| compound | space group | system | theory | binding energy of one added B atom [eV] | volume that one added B atom takes up [Å³] | change of the cell's net moment with one B atom added [μB] |
|---|---|---|---|---|---|---|
| cubic Fe3Pd | Fm-3m | B(i) center | r²SCAN | -1.06 | 8.0 | -1.78 |
| Zr5Si4 | P41212 | interstitial B | r²SCAN | -0.78 | 9.8 | 0.00 |